DFT results

When a surface Cu atom (bonded to H and 9 Cu; level with the adsorbate-free surface's top heavy atom; one of 2 alike) beside the adsorbed product of the step AlHMe2 → AlMe2* + H* on clean Cu(111) surface (coverage 1.14 per nm²) is calculated with r²SCAN+rVV10 (remark: the product may have lower forms), the bond length Cu-H is 1.76 Å, the shortest bond length Cu-Cu is 2.51 Å and the longest bond length Cu-Cu is 2.56 Å.
We ran BEEF-vdW on rev-vdW-DF2 geometries on an ordered monolayer of the sulfonic acid C8H18O3S (R-SO3H → RSO3* + ½ H2, R = octyl) on bare Ni(111) (remark: not checked against measurements; a small difference, which magnifies errors) and found that its reaction energy per added molecule (on going from 3.21 to 3.85 per nm², negative if favourable) is -0.4 eV and its reaction energy per added molecule (on going from 3.85 to 4.81 per nm², negative if favourable) is -1.2 eV.
When an O atom (bonded to 1 Ga and 3 Zn; to 1 Ga and 2 Zn without the defect; 3.61 Å from the defect) at interstitial H (charge -1; as a hydroxyl; nearest metals Zn at 2.4 Å, Zn at 2.5 Å, Zn at 2.5 Å, Zn at 2.6 Å and Ga at 2.8 Å) in a-GaZnO (Ga:Zn = 1:5) is calculated with r²SCAN (remark: such values missed their lab check; a learned potential made the glass; metals trap two of the electrons, and in HSE06 such forms are almost never as stable as charge +1; includes a lasting rearrangement of the glass; the sign means little, as η is near 1), the quadrupole coupling C_Q of ¹⁷O is 2.97 MHz and the field-gradient asymmetry η is 0.91.
When N in an interstitial position in orthorhombic Sb2S3 is calculated with HSE06, the distance from the N atom to its nearest neighbour, S (charge +5) is 1.61 Å, the distance from the N atom to its nearest neighbour, S (charge +4) is 1.64 Å, the distance from the N atom to its nearest neighbour, S (charge +3) is 1.69 Å, the distance from the N atom to its nearest neighbour, S (charge -1) is 1.68 Å and the distance from the N atom to its nearest neighbour, Sb (charge -3) is 2.02 Å.
We ran PBEsol on HSE06 geometries on an Ag-for-Ga substitution in wurtzite GaN in P63mc (charge -1, spin 1/2, about C3v symmetry, nucleus: Ga with 4 N at 1.92 to 1.96 Å, 1.92 Å from the atom with the most spin, mean of 3 alike) (remark: the isotropic part lacks core polarization) and found that its isotropic ⁶⁹Ga hyperfine coupling a is -41.3 MHz and its axial ⁶⁹Ga hyperfine coupling b (A∥ = a + 2b) is 0.92 MHz.
We ran r²SCAN+rVV10 on the etch step Br2(g) → Br (on 1 O) + Br (on 2 Zr), with the surface's O-Zr and Zr-O formed, and O-Zr and Zr-O parted (Br2 breaking its Br-Br bond) on bare monoclinic ZrO2(001) (1.07 nm² cell) (remark: not checked against measurements; a higher saddle may lie on the way; the saddle covers only a later part of the step; the saddle covers only part of the step; the saddle may be that of another motion; the surface is metastable, as it has a lower form) and found that its reverse barrier is 0.21 eV.
When an ordered monolayer of the amine C18H39N (R-NH2 → RNH2*, R = octadecyl) on bare α-Al2O3(1-102) is calculated with optB88-vdW on rev-vdW-DF2 geometries (remark: this kind of calculation missed its lab check), the packing density with the lowest energy per molecule (out of 2.74 and 4.11) is 4.11 molecules/nm².
When iodine trapped by the titanium vacancy in TiAl3 in I4/mmm is calculated with r²SCAN (remark: not checked against measurements; the lowest interstitial has a host atom off its site, which may take a high barrier to reach; a lower, broken-up form of the interstitial isn't counted), the log10 of the vacancies per host atom needed to trap half of the I (100 °C) is -43.6, the log10 of the vacancies per host atom needed to trap half of the I (400 °C) is -24.6 and the log10 of the vacancies per host atom needed to trap half of the I (800 °C) is -15.8.